## pristine Cu(111), reaction [C2H5O]* + HfCl4 → Cl* + [C2H5O]HfCl3 at a full inhibitor layer of ethanol (bound by EtOH → C2H5O* + ½ H2; 4.7 per nm²), 1.48 nm² cell
optB88-vdW//r²SCAN+rVV10 results
remark: not checked against measurements; a lower path may exist; the top may be a constrained point on the way into the layer
transition-state energy (relative to the separated reactants): -0.15 eV

## amorphous SiO2 with 4.1 OH per nm², reaction O-H* + Hf(NO3)4 → O-Hf(NO3)3* + HNO3 at a full inhibitor layer of acetic acid (bound by AcOH + OH* → C2H3O2* + H2O; 3.4 per nm²), 1.45 nm² cell
r²SCAN+rVV10 results
remark: not checked against measurements; one patch of a glass that a learned potential made; the slab has a lower form
transition-state energy (relative to the separated reactants): 0.11 eV
activation barrier (from the adsorbed state): 1.63 eV
shift of the transition-state energy by the inhibitor (inhibited less uninhibited surface, each at its best site): 0.60 eV
reaction energy (from the separated reactants to the adsorbed products): 0.08 eV
reaction energy (from the separated reactants to the separated products): -0.02 eV

## amorphous HfO2 with 6.7 OH per nm², reaction O-H* + HfCl4 → O-HfCl3* + HCl at a full inhibitor layer of bis(dimethylamino)dimethylsilane (bound by SiMe2(NMe2)2 + H* → SiC4H12N* + C2H7N; 1.7 per nm²), less one molecule per cell,, 1.19 nm² cell
HSE06-D3(BJ)//r²SCAN+rVV10 results
remark: not checked against measurements; from a constrained structure, not a true saddle; one patch of a glass that a learned potential made; the true top may be higher
transition-state energy (relative to the separated reactants): -1.58 eV
activation barrier (from the adsorbed state): 0.88 eV
shift of the transition-state energy by the inhibitor (inhibited less uninhibited surface, each at its best site): 0.18 eV

## OH-terminated amorphous TiO<sub>2</sub> (4.1 OH nm⁻²), reaction [C5H5N]H* + Ru(EtCp)2 → [C5H5N]Ru(EtCp)* + EtCpH (Ru(EtCp)2 = bis(ethylcyclopentadienyl)ruthenium) at a full inhibitor layer of pyridine (bound by pyridine + H* → C5H6N*; 1.4 per nm²), less one molecule per cell,, 1.46 nm² cell
rev-vdW-DF2//r²SCAN+rVV10 results
remark: not checked against measurements; one patch of a glass that a learned potential made
transition-state energy (relative to the separated reactants): 1.22 eV
activation barrier (from the adsorbed state): 2.03 eV
reaction energy (from the separated reactants to the adsorbed products): 0.27 eV
reaction energy (from the separated reactants to the separated products): 0.91 eV

## SiOCN (amorphous, 11 at% H, model formula Si<sub>40</sub>O<sub>40</sub>N<sub>18</sub>C<sub>10</sub>H<sub>14</sub>), reaction Si-N + HCl → Si-Cl + H-N of one molecule with one Si-N bond, at one 1.74 Å bond picked as typical, with the attacked Si bonded to 3 O and 1 N, and the leaving N to 1 H and 2 Si at angles of 107° and 139° to the bond
rev-vdW-DF2 on r²SCAN+rVV10 geometries results
remark: barely checked against measurements; the glass is a bond-switching model; probably about 0.2 eV too low, to judge by coupled cluster on molecules; the attacked bond doesn't fully break
transition-state energy (relative to the free gas and the empty glass): 1.45 eV
activation barrier (from the molecule's lowest state beside the bond): 1.93 eV

## hydroxylated monoclinic ZrO2(-111), with 4.5 bridging OH per nm², reaction HfCp2Cl2 → Hf(C5H5)2Cl* + Cl* (HfCp2Cl2 = dichlorobis(cyclopentadienyl)hafnium), 1.33 nm² cell
optB88-vdW//r²SCAN+rVV10 results
remark: r2SCAN+rVV10 missed its lab check on barriers
transition-state energy (relative to the separated reactants): -1.46 eV

## pristine Ru(0001), reaction HfCl4 → HfCl3* + Cl* at a full inhibitor layer of benzenethiol (bound by PhSH → C6H5* + S* + ½ H2; 1.9 per nm²), 1.57 nm² cell
r²SCAN+rVV10 results
remark: not checked against measurements; a higher saddle may lie on the way; from a constrained structure, not a true saddle; the inhibitors move aside, over an unknown barrier
transition-state energy (relative to the separated reactants): -0.19 eV
activation barrier (from the adsorbed state): 0.59 eV
shift of the transition-state energy by the inhibitor (inhibited less uninhibited surface, each at its best site): 2.63 eV

## a-Si<sub>3</sub>N<sub>4</sub> surface bearing 4.3 NH<sub>2</sub> groups and 4.3 NH groups per nm², reaction [C5H7O2]* + Ru(dmbd)(CO)3 → [C5H7O2]Ru(dmbd)(CO)2* + CO (Ru(dmbd)(CO)3 = tricarbonyl(2,3-dimethylbutadiene)ruthenium) at a full inhibitor layer of acetylacetone (enol) (bound by Hacac + NH2* → C5H7O2* + NH3; 3.4 per nm²), 1.16 nm² cell
rev-vdW-DF2//r²SCAN+rVV10 results
remark: not checked against measurements; an unconfirmed saddle; its edge-sharing tetrahedra may be unusually reactive; one patch of a glass that a learned potential made; the slab has a lower form
transition-state energy (relative to the separated reactants): 1.06 eV
activation barrier (from the adsorbed state): 1.58 eV

## amorphous InGaZnO4 with 6.9 OH per nm², reaction O-H* + HfCl4 → O-HfCl3* + HCl at a full inhibitor layer of butanethiol (bound by BuSH + OH* → C4H9S* + H2O; 5.2 per nm²), 1.16 nm² cell
HSE06-D3(BJ)//r²SCAN+rVV10 results
remark: not checked against measurements; a higher saddle may lie on the way; from a constrained structure, not a true saddle; one patch of a glass that a learned potential made; the slab has a lower form; the true top may be higher
transition-state energy (relative to the separated reactants): 0.49 eV
activation barrier (from the adsorbed state): 1.07 eV
shift of the transition-state energy by the inhibitor (inhibited less uninhibited surface, each at its best site): 2.38 eV

## pristine W(110), reaction MoF6 → MoF6* (between the inhibitors) at a full inhibitor layer of pyridine (bound by pyridine → C5H4N* + ½ H2; 4.7 per nm²), less one molecule per cell,, 1.48 nm² cell
r²SCAN+rVV10 results
remark: not checked against measurements; the inhibitors move aside, over an unknown barrier; the top may be a constrained point on the way into the layer
transition-state energy (relative to the separated reactants): -2.36 eV

## pristine Mo(110), reaction Mo(NtBu)2(NMe2)2 → Mo(NtBu)(NMe2)2* + NtBu* (Mo(NtBu)2(NMe2)2 = bis(tert-butylimido)bis(dimethylamido)molybdenum) at a full inhibitor layer of pyridine (bound by pyridine → C5H4N* + ½ H2; 4.6 per nm²), less one molecule per cell,, 1.54 nm² cell
rev-vdW-DF2//r²SCAN+rVV10 results
remark: not checked against measurements; from a constrained structure, not a true saddle; its electronic state is in doubt; the inhibitors move aside, over an unknown barrier
transition-state energy (relative to the separated reactants): 4.31 eV
activation barrier (from the adsorbed state): 5.10 eV
shift of the transition-state energy by the inhibitor (inhibited less uninhibited surface, each at its best site): 8.51 eV

## pristine TiN(100), reaction Ru(EtCp)2 → C14H17Ru* + H* (by C-H scission, on the surface's metal atoms; Ru(EtCp)2 = bis(ethylcyclopentadienyl)ruthenium) at a full inhibitor layer of trimethoxy(phenyl)silane (bound by SiPh(OMe)3 → SiC8H11O2* + CH3O*; 1.1 per nm²), less one molecule per cell,, 1.78 nm² cell
rev-vdW-DF2//r²SCAN+rVV10 results
remark: not checked against measurements; from a constrained structure, not a true saddle; other bonds change too
transition-state energy (relative to the separated reactants): 0.10 eV
activation barrier (from the adsorbed state): 1.18 eV
shift of the transition-state energy by the inhibitor (inhibited less uninhibited surface, each at its best site): -0.38 eV

## amorphous Al2O3 with 7.2 OH per nm², reaction Mo(CO)6 → Mo(CO)5* + CO at a full inhibitor layer of hexafluoroacetylacetone (enol) (bound by Hhfac + OH* → C5HO2F6* + H2O; 2.7 per nm²), less one molecule per cell,, 1.11 nm² cell
r²SCAN+rVV10 results
remark: not checked against measurements; an unconfirmed saddle; one patch of a glass that a learned potential made; the slab has a lower form
transition-state energy (relative to the separated reactants): 1.33 eV
activation barrier (from the adsorbed state): 1.94 eV

## clean Si(001)-(2×1) surface with rebonded SB step edges, reaction Ge2H6(g) → Ge2H5* + H* (dissociative adsorption) at two neighbouring rebonded atoms at a step's foot (bare Si and bare Si), 4.73 nm² cell
r²SCAN+rVV10 results
remark: this method missed its lab check on barriers; the steps were kept buckled, though a level form with spins is lower in some methods
transition-state energy (relative to the separated reactants): -0.62 eV

## bare Cu2O(111), ligand transfer O* + SOCl2 → O-SOCl* + Cl*, which hands Cl to a top Cu atom (originally bonded to 1 O), 1.24 nm² cell
r²SCAN+rVV10 results
remark: not checked against measurements; a higher saddle may lie on the way; a lower path may exist; the path was followed in a higher electronic state; the saddle covers only a later part of the step; the saddle may be that of another motion
transition-state energy (relative to the separated reactants): -1.91 eV

## Cl-terminated Si<sub>0.5</sub>Ge<sub>0.5</sub>(100)-(2×1) (one Cl per dimer atom), reaction Cl* + Ge2H6 → H* + GeH2(GeH3)Cl, 1.22 nm² cell
ωB97M-V//r²SCAN+rVV10 results
remark: r2SCAN+rVV10 missed its lab check on barriers; a lower path may exist; one random arrangement of the alloy
transition-state energy (relative to the separated reactants): 1.19 eV